compound; system; theory; remark; rms deviation of per-atom initial-state Zn 1s shifts from their mean [eV]; lowest initial-state Zn 1s core-level shift (CLS) with respect to the mean binding energy [eV]; most positive initial-state Zn 1s chemical shift from the average binding energy of these zinc atoms [eV]
amorphous In-Ga-Zn oxide (In:Ga:Zn = 3:1:1); 14 Zn atoms, defect-free, quenched sample 8; r2SCAN; "not checked against measurements; a learned potential made the glass"; 0.32; -0.49; 0.82